DFT results

Crystal & Symmetry & System & Method & Remark & Result \\
\hline
amorphous In-Ga-Zn-O (In:Ga:Zn = 1:3:6) & - & O atom (neighbours Ga at 1.86 Å (which has 4 O), Zn at 2.02 Å (4 O), Zn at 2.03 Å (4 O), Zn at 2.11 Å (4 O)), defect-free, quenched sample 8 & r²SCAN & not checked against measurements; a learned potential made the glass & initial-state O 1s binding energy relative to the average for oxygen in the defect-free film 0.46 eV \\
hexagonal gallium mononitride & - & complex formed by a P-on-N substitution and an interstitial Be atom, charge +2, Cs symmetry, local vibrational mode: the 3rd highest of 6, mostly of atoms other than the defect's Be, in a phonon gap & RPBE at r2SCAN's lattice & its lab check passed, but had no case like this & harmonic wavenumber ν̃ 497 cm-1 \\
the gas-phase ligand exchange ZnH(C2H5) + SiH4 → ZnH2 + SiH3CH2CH3 & - & - & ωB97X-D3(BJ) & - & Zn–C bond distance (reacting bond, first reactant) 1.95 Å; Mayer bond order of the reacting Zn-C bond in the first reactant 0.98; Hirshfeld atomic charge on zinc in reactant 1 0.41 e; reacting Si-H bond distance in reactant 2 1.48 Å; Si-H Mayer BO (reacting bond, reactant 2) 0.96; Hirshfeld charge of the silicon atom in the second reactant 0.29 e \\
Si-doped Σ11(332)[1-10] symmetric tilt grain boundary in bcc W & - & 1.06 solute atoms per nm² & RPBE & the same calculation in r2SCAN missed its lab check & solute segregation energy from its most stable site in bulk W to the most favourable segregation site (negative for exothermic segregation) -1.16 eV \\
additional palladium atom in the amorphous HfO2 matrix & - & charge 0, mean over cells' lowest sites & DD-PBE0 on r2SCAN geometries & not checked against measurements; a learned potential made the glass; the glass settled further in some cells & insertion energy relative to an isolated Pd atom -1.58 eV \\
ferroelectric orthorhombic hafnium(IV) oxide & - & complex formed by a Ti-on-Hf substitution and an interstitial H atom, charge 0, spin 1/2, about C1 symmetry, nucleus: Ti with 7 O at 2.08 to 2.34 Å and 1 H at 2.30 Å, part of the defect and with the most spin & HSE & the electron may be partly the host's own & integrated spin magnetization in the atom's Voronoi volume 0.906 electrons; local s-channel spin population (PAW-sphere projection) 0.005 electrons; p contribution to the site's PAW-sphere spin magnetisation 0.007 electrons; atomic d spin population ρd (PAW sphere) 0.879 electrons \\
copper (Cu) & Fm-3m & ordered alloy with Pb substituting for 1 of 16 Cu atoms, neutral Cu15Pb cell of symmetry Im-3m, in tension along [110], other stresses relaxed & r²SCAN & - & tensile Cauchy stress σ at a strain of 1% 1.12 GPa; tensile Cauchy stress σ at a strain of 2.5% 2.39 GPa; tensile Cauchy stress σ at a strain of 5% 3.52 GPa; tensile Cauchy stress σ at a strain of 6.2% 3.71 GPa; tensile Cauchy stress σ at a strain of 6.8% 3.76 GPa; tensile Cauchy stress σ at a strain of 7.5% 3.70 GPa \\
α-cristobalite SiO2(101) with 4.9 single silanols per nm² & - & band of the O-H stretch of weakly hydrogen-bonded OH bonded to Si (the higher in wavenumber of 2 such; 2 modes per cell) at the reacting site before the step O-SiMe3* + Si2Cl6 → O-Si(SiCl3)Cl2* + SiMe3Cl (earlier: SiMe3(NMe2) binds at O-H and loses NMe2 as HNMe2; SiCl3 = trichlorosilyl), 1.6 nm² cell & GGA-PBEsol & - & average length of the stretching bonds 0.980 Å \\
shorted thin-film capacitor of wurtzite-structured Ga0.67Sc0.33N(0001) with V-terminated VN(111) as top and bottom electrodes & - & 8 cation planes thick, ordered alloy with zigzag chains of the rarer cation, rock-salt VN strained to fit the film, single domain, planes counted from the interface that the polarization points away from & r2SCAN+rVV10 & not checked against measurements; an interface reacted & layer-resolved out-of-plane cation–anion polar shift (cation layer 7) 0.62 Å; layer-resolved out-of-plane cation–anion polar shift (cation layer 8) -1.29 Å \\
the reaction MoH2Cp2(g) + 26/3 O3(g) → Mo(s) + 10 CO2(g) + 6 H2O(g) & - & - & optB88-vdW//rev-vdW-DF2 & this method missed its lab check, putting depositions too far uphill & ΔEel for the reaction -66.89 eV; Gibbs reaction energy at 200 °C, all gases at 1 bar each -70.57 eV; Gibbs reaction energy at 300 °C, all gases at 1 bar each -71.46 eV; Gibbs reaction energy at 400 °C, all gases at 1 bar each -72.33 eV \\
bare hexagonal La2O3(0001) surface & - & C atom (bonded to O and 2 C, and to O of the surface) of intact adsorbed hexafluoroacetylacetone (enol), coverage 0.83 per nm² & HSE06 ΔSCF on r2SCAN+rVV10 geometries & its lab check passed, but had no case like this; a little less sure, as it converged slowly & EB(C 1s) (adsorbate-free surface E_vac = 0, calibrated to one experimental line) 293.29 eV \\
gas-phase protolysis Cu(hfac)(vtms) + H2O2 → Cu(vtms)(OOH) + Hhfac & - & Hhfac: hexafluoroacetylacetone (enol), hfac: hexafluoroacetylacetonate, vtms: vinyltrimethylsilane, SiC5H12 & PW6B95-D3(BJ)//ωB97X-D3(BJ) & the same calculation in ωB97M-V missed its lab check on transition metals' reaction enthalpies & molar reaction enthalpy ΔrH at T = 298 K 120.6 kJ/mol \\
amorphous In-Zn oxide (In:Zn = 2:1) & - & O atom (bonded to 3 In; 3.04 Å from the defect) at an O vacancy (charge +2; the missing O was bonded to 3 In and 1 Zn; nearest metals In at 2.3 Å, Zn at 2.4 Å, In at 2.7 Å, In at 2.8 Å and In at 3.0 Å) & r²SCAN & such values missed their lab check; a learned potential made the glass; includes a lasting rearrangement of the glass & C_Q (e²qQ/h) of ¹⁷O 5.92 MHz; quadrupolar asymmetry parameter ηQ 0.13 \\
single Co adatom on 1.5% biaxially tensile-strained Ir(111) & - & - & r2SCAN+rVV10 & not checked against measurements & lowest-barrier direction's hop activation energy 0.228 eV \\
4H-carborundum & - & complex formed by a Cl-on-C substitution and a P-on-C substitution, 4H polytype, charge -1, spin 1/2, on the hexagonal site of C and the quasi-cubic site of C, about C1 symmetry, nucleus: Cl with 2 Si at 2.13 to 2.38 Å, part of the defect, 2.38 Å from the atom with the most spin & DD-PBE0 on HSE06 geometries & probably depends on the cell's size; the isotropic part lacks core polarization & isotropic part of the ³⁵Cl hyperfine interaction 32.3 MHz; axial part b of the chlorine-35 hyperfine interaction (where A∥ = a + 2b) 2.69 MHz \\
O vacancy with added N near the amorphous Al2O3/amorphous InGaZnO4 interface & - & 6.4 Å into the amorphous InGaZnO4 from interface 1 & TASK & one site in one model; shallow levels aren't counted; the passivant doesn't stay bonded at the defect; includes a wider rearrangement of the stack; a more oxidized form may be more stable; its depth differs with its charge & stable charge state q at EF = EV (amorphous InGaZnO4) 5 e \\